Simulation summary

HfS3 (space group P21/m), Co substituting for S (site 1 of 3), 1 in 24 by r2SCAN+D3(BJ) => net spin moment of the cell 1 μB, largest spin moment on one atom 1.484 μB